## amorphous SiO2 surface with an OH density of 4.1 nm⁻², reaction O-H* + Ru(tmm)(CO)3 → O-Ru(CO)3(tmm·H)* (Ru(tmm)(CO)3 = tricarbonyl(trimethylenemethane)ruthenium) at a full inhibitor layer of (dimethylamino)trimethylsilane (bound by SiMe3(NMe2) + H* → SiC3H9* + C2H7N; 2.8 per nm²), 1.45 nm² cell, gas at 10 Pa
transition-state theory on optB88-vdW//r2SCAN+rVV10 results
remark: not checked against measurements; an unconfirmed saddle; one patch of a glass that a learned potential made; the product can fall back, so it assumes a further step that takes 1 s; the slab has a lower form; with estimated vibrations
log10 of the site-normalized net reaction rate in s⁻¹ at 150 °C, with competing channels neglected: -32.2
log10 of the site-normalized net reaction rate in s⁻¹ at 250 °C, with competing channels neglected: -28.8
log10 of the site-normalized net reaction rate in s⁻¹ at 350 °C, with competing channels neglected: -26.5

## amorphous Ta2O5 surface with an OH density of 4.7 nm⁻², reaction [C6H6N]* + HfCl4 → Cl* + [C6H6N]HfCl3 at a full inhibitor layer of aniline (bound by aniline + OH* → C6H6N* + H2O; 3.9 per nm²), less one molecule per cell,, 1.27 nm² cell, gas at 10 Pa
transition-state theory on HSE06-D3(BJ)//r2SCAN+rVV10 results
remark: not checked against measurements; in the adsorbed product the ligand only bridges to the surface; no saddle was found; one patch of a glass that a learned potential made; the product can fall back, so it assumes a further step that takes 1 s; the products lie above the transition state; the slab has a lower form; with estimated vibrations
log10 of the site-normalized net reaction rate in s⁻¹ at 150 °C, with competing channels neglected: -3.2
log10 of the site-normalized net reaction rate in s⁻¹ at 250 °C, with competing channels neglected: -2.5
log10 of the site-normalized net reaction rate in s⁻¹ at 350 °C, with competing channels neglected: -1.2

## bare TiN(100) surface, reaction [CH3O]* + Ru(tmm)(CO)3 → [CH3O]Ru(tmm)(CO)2* + CO (Ru(tmm)(CO)3 = tricarbonyl(trimethylenemethane)ruthenium) at a full inhibitor layer of trimethoxy(propyl)silane (bound by Si(nPr)(OMe)3 → SiC5H13O2* + CH3O*; 1.7 per nm²), 1.78 nm² cell, gas at 10 Pa
transition-state theory on rev-vdW-DF2//r2SCAN+rVV10 results
remark: not checked against measurements; from a constrained structure, not a true saddle; its electronic state is in doubt; the constraint may raise the top; the separated products may be too high; with estimated vibrations
log10 of the site-normalized net reaction rate in s⁻¹ at 150 °C, with competing channels neglected: -25.4
log10 of the site-normalized net reaction rate in s⁻¹ at 250 °C, with competing channels neglected: -20.7
log10 of the site-normalized net reaction rate in s⁻¹ at 350 °C, with competing channels neglected: -17.4

## bare copper(111), reaction FC6H4NH2 → C6H5FN* + H* (by C-H scission), 0.88 nm² cell, gas at 10 Pa
transition-state theory on rev-vdW-DF2//r2SCAN+rVV10 results
remark: this method missed its lab check on sticking probabilities; assumes that the H is carried off
log10 of the site-normalized net reaction rate in s⁻¹ at 150 °C, with competing channels neglected: -6.5
log10 of the site-normalized net reaction rate in s⁻¹ at 250 °C, with competing channels neglected: -5.4
log10 of the site-normalized net reaction rate in s⁻¹ at 350 °C, with competing channels neglected: -4.6
log10 of the site-normalized net reaction rate in s⁻¹ at 450 °C, with competing channels neglected: -4.0

## amorphous Al2O3 surface with an OH density of 7.2 nm⁻², reaction O-H* + MoO2Cl2 → O-MoO2Cl* + HCl at a full inhibitor layer of hexanethiol (bound by HexSH + OH* → C6H13S* + H2O; 4.5 per nm²), 1.11 nm² cell, gas at 10 Pa
transition-state theory on rev-vdW-DF2//r2SCAN+rVV10 results
remark: not checked against measurements; one patch of a glass that a learned potential made; the slab has a lower form; with estimated vibrations
log10 of the site-normalized net reaction rate in s⁻¹ at 250 °C, with competing channels neglected: -12.2
log10 of the site-normalized net reaction rate in s⁻¹ at 400 °C, with competing channels neglected: -9.6
log10 of the site-normalized net reaction rate in s⁻¹ at 550 °C, with competing channels neglected: -7.8

## bare ruthenium(0001), reaction [S]* + HfCp(NMe2)3 → NMe2* + [S]Hf(C5H5)(NMe2)2* (HfCp(NMe2)3 = (cyclopentadienyl)tris(dimethylamido)hafnium) at a full inhibitor layer of benzenethiol (bound by PhSH → C6H5* + S* + ½ H2; 1.9 per nm²), 1.57 nm² cell, gas at 10 Pa
transition-state theory on rev-vdW-DF2//r2SCAN+rVV10 results
remark: not checked against measurements; from a constrained structure, not a true saddle; the product can fall back, so it assumes a further step that takes 1 s; with estimated vibrations
log10 of the site-normalized net reaction rate in s⁻¹ at 150 °C, with competing channels neglected: -20.7
log10 of the site-normalized net reaction rate in s⁻¹ at 250 °C, with competing channels neglected: -20.6
log10 of the site-normalized net reaction rate in s⁻¹ at 350 °C, with competing channels neglected: -20.6

## bare tungsten(110), reaction C5H7O2* + NH3 → Hacac + NH2* at a full inhibitor layer of acetylacetone (enol) (bound by Hacac → C5H7O2* + ½ H2; 2.7 per nm²), 1.48 nm² cell, gas at 10 Pa
transition-state theory on rev-vdW-DF2//r2SCAN+rVV10 results
remark: r2SCAN+rVV10 missed its lab check on layers' densities and losses; the loss may only thin the layer
log10 of the site-normalized net reaction rate in s⁻¹ at 150 °C, with competing channels neglected: -12.2
log10 of the site-normalized net reaction rate in s⁻¹ at 250 °C, with competing channels neglected: -8.4
log10 of the site-normalized net reaction rate in s⁻¹ at 350 °C, with competing channels neglected: -5.8
log10 of the site-normalized net reaction rate in s⁻¹ at 450 °C, with competing channels neglected: -3.9

## bare cobalt(0001), reaction BuPO3H2 → C4H10O3P* + H* (by C-H scission; BuPO3H2 = butylphosphonic acid), 1.47 nm² cell, gas at 10 Pa
transition-state theory on rev-vdW-DF2//r2SCAN+rVV10 results
remark: this method missed its lab check on sticking probabilities; assumes that the H is carried off; with estimated vibrations
log10 of the site-normalized net reaction rate in s⁻¹ at 150 °C, with competing channels neglected: 3.5
log10 of the site-normalized net reaction rate in s⁻¹ at 250 °C, with competing channels neglected: 2.5
log10 of the site-normalized net reaction rate in s⁻¹ at 350 °C, with competing channels neglected: 1.8
log10 of the site-normalized net reaction rate in s⁻¹ at 450 °C, with competing channels neglected: 1.4